DFT results

| formula | system | functional | remark | 0/-1 trap level above the Si0.25Ge0.75 valence band edge [eV] |
|---|---|---|---|---|
| Ge DB (Ge_2Si back-bonded) near SiO2/relaxed Si0.25Ge0.75(001) | within Si0.25Ge0.75, 0.5 Å from interface no. 2 | HISS | one site in one model; the same calculation in HSE06 failed its lab check on Si and SiC | 0.63 |